Crystal & Case & Functional & Remark & Integrated IR absorption intensity per cell, polarised along the surface normal [km/mol] \\
\hline
hydrogen-terminated silicon (100)-(2×1) with one hydrogen atom at each end of every dimer & band of the symmetric C-H stretch of CH2 bonded to two C (one mode per cell) at the reacting site after the step Si-H* + Ru(EtCp)(dmpd) → Si-Ru(EtCp)* + Hdmpd (dmpd = 2,4-dimethylpentadienyl), cell area 1.2 nm² & r2SCAN+rVV10 & not checked against measurements; the product may have lower forms & 15 \\
bare monoclinic ZrO2 (-111) slab & band of the antisymmetric Si-C stretch of CH3 bonded to Si (mixed with the rock of CH3 bonded to Si; 2 modes per cell) at the reacting site after the step SiMe3(NMe2) → SiMe3* + NMe2*, cell area 1.3 nm² & r2SCAN+rVV10 & not checked against measurements; the product may have lower forms & 0.1 \\
amorphous InGaZnO4 with 6.9 OH per nm² & band of the bend of OH bonded to Ga (the higher in wavenumber of 2 such; one mode per cell) at the reacting site before the step O-H* + TiCl4 → O-TiCl3* + HCl, 1.2 nm² cell & DFT (PBEsol) & not checked against measurements; one small patch, and a learned potential made the glass & 21 \\
α-cristobalite SiO2(101) slab bearing 4.9 single silanols (≡Si-OH) per square nanometer of surface & band of the O-C stretch of CH2 bonded to C and O (mixed with the skeletal bend at CH2 bonded to C and O; rock of CH2 bonded to C and O; the lower in wavenumber of 2 such; one mode per cell) at the reacting site after the step O-HfCl3* + glycol → O-HfCl2(OCH2CH2OH)* + HCl (earlier: HfCl4 binds at O-H and loses Cl as HCl), cell area 1.6 nm² & rev-vdW-DF2 & not checked against measurements; the product may have lower forms & 6.1 \\
β-Si3N4(0001) with NH2 and NH coverages of 6.0 and 6.0 nm⁻² & band of the scissor of NH2 bonded to Si (4 modes per cell) at the reacting site after the step Ru(dmbd)(CO)3 → Ru(dmbd)(CO)2* + CO (dmbd = 2,3-dimethylbutadiene), cell area 1.5 nm² & DFT (PBEsol) & not checked against measurements; the product may have lower forms & 90 \\
hydroxylated monoclinic HfO2(001) (bridging OH density 7.6 nm⁻²) & band of the symmetric Mo-O stretch of O bonded to two Hf and Mo (one mode per cell) at the reacting site after the step O-H* + O-MoO2Cl* → (O)2MoO2* + HCl (earlier: MoO2Cl2 binds at O-H and loses Cl as HCl), cell area 1.1 nm² & rev-vdW-DF2 & not checked against measurements; the product may have lower forms & 36 \\
La2O3(0001) (hexagonal, hydroxylated, 10.0 OH/nm²) & band of the Hf-O stretch of OH bonded to Hf and La (one mode per cell) at the reacting site after the step O-HfCl3* + H2O → O-HfCl2(OH)* + HCl (earlier: HfCl4 binds at O-H and loses Cl as HCl), cell area 1.2 nm² & r2SCAN+rVV10 & not checked against measurements; one of several forms of this termination; the product may have lower forms; less sure, as it couples to atoms that were held & 8.7 \\
hydroxylated alpha-Al2O3 (0001) carrying 15.3 × 10¹⁴ bridging OH/cm² & band of the umbrella of CH3 bonded to Si (2 modes per cell) at the reacting site after the step O-H* + O-SiMe2(NMe2)* → (O)2SiMe2* + HNMe2 (earlier: SiMe2(NMe2)2 binds at O-H and loses NMe2 as HNMe2), cell area 1.4 nm² & rev-vdW-DF2 & not checked against measurements; the product may have lower forms & 30 \\